Computed values

r2SCAN meta-GGA gives InAl4Sb4As (R3m) (remark: doubtful: the gap is so narrow that the bands may be inverted) a m$_e$* of 0.10 m₀.
r2SCAN meta-GGA predicts that Ca$_2$CdSe$_2$F$_2$ (P-4m2) has a m$_e$* of 0.30 m₀.